| Crystal | Space group | Case | Functional | Bulk modulus [GPa] | experiment |
|---|---|---|---|---|---|
| TiNbAl2 | P4/mmm | - | PET-OMAD-S (machine-learned potential) | 118 | - |
| TaNi | P4/mmm, No. 123 | - | HSE06 | 220 | - |
| MoPtNi2 | Pmm2 | - | MACE-MPA-0 (machine-learned potential) | 235 | - |
| CaLaPdCu | F-43m, No. 216 | - | MACE-MPA-0 (machine-learned potential) | 51 | - |
| tetragonal hafnium oxide | - | at 5 GPa | PBEsol | 233 | HfO2 (PbCl2 type, Pnma) at ambient pressure: bulk modulus 340 GPa |
| La4Rh4PbSi3 | I4mm, No. 107 | - | PET-MAD-S 1.6 (machine-learned potential) | 53 | - |
| HgZn4S5 | I-4m2, No. 119 | - | HSE06 | 72 | - |
| MgScTa | P3m1, No. 156 | - | HSE06 | 86 | - |
| BeZn4S5 | I-4m2 | - | PET-MAD-S 1.6 (machine-learned potential) | 79 | - |
| Ge5HfN8 | R-3m, No. 166 | - | PBEsol | 214 | - |
| BaWF6 | Fm-3m, No. 225 | - | PBEsol | 45 | - |
| InGe2Sb | I-42d, No. 122 | - | SevenNet-l3i5 (machine-learned potential) | 46 | - |